formula & space group & case & method & remark & result \\
\hline
RuNi4Ga5 & P4/mmm, #123 & (110) face, t_film = 6.2 Å & DFT-r2SCAN & - & γ_surf 1.31 J/m^2 \\
Y5Ir4In & P4/mmm, #123 & (110) face, t_film = 4.7 Å & DFT-r2SCAN & doubtful & density of states N(E) averaged over approximately EF ± 0.2 eV 0.514 states/eV per atom \\
Sr2RuAlO6 & Fm-3m, #225 & - & HSE12s & not the ground state & calculated widest gap in the density of states around EF 2.129 eV; calculated HOMO-LUMO gap 2.129 eV; largest local spin magnetic moment μ_spin 2.171 Bohr magnetons \\
delafossite ScCuO2 & R-3m, #166 & scandium-site gadolinium, site fraction 1/7 & LDA+U & - & total spin magnetic moment of the cell 7 Bohr magnetons; largest local spin magnetic moment μ_spin 6.892 Bohr magnetons \\
Ba2Pt2Al & R-3m, #166 & (11-20) face, t_film = 4.4 Å & DFT-HSE06 & doubtful: it includes the strain energy of another functional's geometry & γ_surf 0.60 J/m^2 \\
Ca2Pd5PtAl4 & Cmmm & - & DFT-PBEsol & - & bulk modulus 123 GPa \\
Mg3Rh2PdIn3 & P-62m, #189 & rhodium-site silver, site fraction 1/6 & DFT-PBEsol & - & density of states N(E) averaged over approximately EF ± 0.4 eV 0.432 states/eV per atom \\
Mg5Ag5Zn2 & C2/m, #12 & - & DFT-r2SCAN & - & density of states N(E) averaged over approximately EF ± 0.4 eV 0.278 states/eV per atom \\
holmia & P-3m1, #164 & (0001) face, t_film = 11.5 Å & DFT-PBEsol & not the ground state; doubtful: the run may have ended in a false, metastable or unconverged electronic or spin state & EA 4.73 eV \\
PtCu2 & - & slab cut parallel to the (001) plane, ~11 Å thick, outermost Cu replaced by Ni & DFT-r2SCAN & - & calculated band gap 0.00 eV \\
NbSi4C5 & I-4m2, #119 & carbon-site nitrogen (site 2 of 3), site fraction 1/25 & DFT-HSE06 & - & density of states N(E) averaged over approximately EF ± 0.4 eV 0.257 states/eV per atom \\
AgCuHgGeS4 & I-4, #82 & copper-site nickel, site fraction 1/4 & DFT-PBEsol & - & total spin magnetic moment of the cell 0.962 Bohr magnetons; largest local spin magnetic moment μ_spin 0.590 Bohr magnetons \\
ω-titanium & - & substitutional rhenium dopant (11-fold site), site fraction 1/36 & DFT-HSE06 & - & density of states N(E) averaged over approximately EF ± 0.4 eV 0.637 states/eV per atom \\
Ga4N3P & - & slab cut parallel to the (11-20) plane, film thickness ~8 Å, plane indexed on the ordered lattice, Sb replacing the outermost P atoms & DFT-r2SCAN & - & calculated minimum vertical band gap 0.756 eV \\
In3Al3As4Sb2 & C222 & neutral In vacancy (next to 2 As and 2 Sb), 24-atom cell, from the pure elements & DFT-PBEsol & doubtful & ΔEf 2.66 eV \\
PdCuF6 & R-3, #148 & copper-site cadmium, site fraction 1/4 & DFT-HSE06 & - & total spin magnetic moment of the cell 3 Bohr magnetons; largest local spin magnetic moment μ_spin 0.871 Bohr magnetons \\